DFT results

At the r2SCAN+rVV10 level, the reaction Si-O + HBr → Si-Br + H-O of one molecule with one Si-O bond in vitreous Si4O5N2 (at one 1.64 Å bond picked as typical, with the attacked Si bonded to 3 O and 1 N, and the leaving O to 2 Si at an angle of 117° to the bond, in the product) (remark: a learned potential made the glass) shows an internuclear distance r between the attacked silicon and the leaving oxygen of 2.96 Å, a Si–Br_mol distance at the attacked Si of 2.22 Å, a Br(molecule)–H(transferred) distance of 2.18 Å and a distance between the leaving-group oxygen and the transferring hydrogen of 0.97 Å.